SiF4 adsorbed on bare Ru(0001), coverage 0.99 per nm², intact by rev-vdW-DF2 (remark: the same calculation in r2SCAN+rVV10 missed its lab check) → adsorption energy (negative if bound) -0.21 eV
CoCp2 adsorbed on bare NiSi(010), in the setting Pnma, whose b is the shortest axis, adsorbed as the whole molecule, 0.89 per square nanometre by rev-vdW-DF2 (remark: not checked against measurements; partly dissociated, with a bond stretched by over 18%; the thin slab distorts; the surface is metastable, as it has a lower form) → adsorption energy (negative if bound) -1.42 eV
H2 adsorbed on Mo(110) precovered with 12.5 CO per nm², 1.12 nm² cell by rev-vdW-DF2 (remark: this method missed its lab check on clean surfaces) → adsorption energy (negative if bound) -0.04 eV
SiCl₄ on the bare aluminum (111) surface, adsorbed as the whole molecule, 0.91 per square nanometre by vdW-DF2 (remark: the same calculation in r2SCAN+rVV10 missed its lab check; at best metastable, as a reacted form is lower in r2SCAN+rVV10) → adsorption energy (negative if bound) -0.38 eV